First-principles data

HfO2 (Pca21), La on Hf's site next to Si on Hf's site, charge 0, spin 1/2, about C1 symmetry, nucleus: O with 1 Si at 1.70 Å, 1 Hf at 2.23 Å and 1 La at 2.59 Å, 2.09 Å from the atom with the most spin / hybrid DFT (HSE06) (remark: a lower, rearranged state exists; the electron may be partly the host's own) / spin-up minus spin-down p occupation in the atom's PAW sphere: 0.262 electrons
amorphous ternary oxide containing indium and gallium in a mole ratio of 3 to 1, O atom (bonded to 3 In and 1 Ga; 2.68 Å from the defect) at an O vacancy holding one H (charge +1; as H on metal; the missing O was bonded to 3 In and 1 Ga; nearest metals Ga at 2.0 Å, In at 2.1 Å, In at 2.2 Å, In at 2.4 Å and In at 3.6 Å) / DFT (r2SCAN) (remark: not checked against measurements; a learned potential made the glass; without the cell's charged background, about 0.2 eV higher per unit of positive charge; with the core hole its sign may differ) / initial-state O 1s core-level shift (CLS) from the mean O binding energy in the defect-free film: 0.59 eV / initial-state O 1s core-level binding energy shift relative to the same atom in the defect-free structure: 0.10 eV